With RPBE, we obtain for Ni at the Σ7 (0001) twist grain boundary in hcp Ru (one solute atom per 1.33 nm²) (remark: only its sign in r2SCAN was checked against measurements) a solute-induced change in the work of separation per solute atom in the Rice-Wang model, lowest-energy site on either fracture surface (negative = embrittling) of -0.05 eV.

With RPBE, we obtain for Pd in the fcc-Cu Σ9(111)/(-1-15)[1-10] asymmetric tilt GB (solute coverage of one atom per 1.00 nm²) (remark: only its sign in r2SCAN was checked against measurements) a free-surface minus interface segregation energy per solute atom (Rice-Wang, negative = embrittling), with the solute at its as-cleaved surface site of 0.05 eV.